Calculated properties

crystal, space group, functional, calculated smallest direct gap [eV], hole mass (harmonic mean over directions) [m_e]
Hf4TiSSe9, P3m1, HSE06+D3(BJ), 0.614, 0.375